According to rev-vdW-DF2, the elementary step MoOI$_3$* + * → MoI$_3$* + O* on tetragonal MoSi$_2$(112) with Si termination (remark: the saddle has no imaginary mode on a rigid slab; further bonds break past the saddle) has a Mo-O distance in the transition state (breaking bond) of 2.81 Å, a net Bader charge on the adsorbate in the transition state of -2.19 e and a zero-point correction to the forward barrier of -0.01 eV.
At the rev-vdW-DF2 level, dissociation of adsorbed MoOCl$_4$ into MoCl$_4$* and O* on Si-terminated Mo$_3$Si(110) shows a Mo-O distance in the transition state (breaking bond) of 2.76 Å, a magnitude of the transition state's imaginary frequency (rigid slab) of 138 cm-1, a net Bader charge on the adsorbate in the transition state of -2.40 e and a zero-point correction to the forward barrier of -0.02 eV.
At the rev-vdW-DF2 level, the reaction Mo(acac)3* + H* → Mo(acac)2* + Hacac* on Mo(110) (Hacac: acetylacetone (enol), acac: acetylacetonate) (remark: the saddle is only one stage's, and another may be higher; a much lower path may exist; DFT didn't follow the whole path) shows a Mo-O distance in the transition state (breaking bond) of 2.43 Å, a O-H distance in the transition state (forming bond) of 1.30 Å, a magnitude of the transition state's imaginary frequency (rigid slab) of 1286 cm-1, a net Bader charge on the adsorbate in the transition state of -2.39 e and a zero-point correction to the forward barrier of -0.03 eV.
At the rev-vdW-DF2 level, the reaction MoO(OH)* + H* → MoO* + H2O* on Si-terminated Mo5Si3(110) (remark: the saddle is only one stage's, and another may be higher; a lower path, on which other bonds change too, may exist; DFT didn't follow the whole path) shows a Mo-O distance in the transition state (breaking bond) of 2.07 Å, a O-H distance in the transition state (forming bond) of 1.54 Å, a magnitude of the transition state's imaginary frequency (rigid slab) of 1039 cm-1, a net Bader charge on the adsorbate in the transition state of -0.80 e and a zero-point correction to the forward barrier of -0.05 eV.
According to rev-vdW-DF2, the formation of MoO(NH)* and H$_2$O* from MoO(H$_2$O)(NH)* on the Mo/N-terminated (001) facet of β-phase Mo$_2$N has a Mo-O distance in the transition state (breaking bond) of 3.16 Å, a magnitude of the transition state's imaginary frequency (rigid slab) of 63 cm-1, a net Bader charge on the adsorbate in the transition state of -0.91 e and a zero-point correction to the forward barrier of -0.04 eV.